Task: estimate the PBEsol result for Li2LuAlO4 in No. 121.
Answer: formation energy per atom -2.82 eV/atom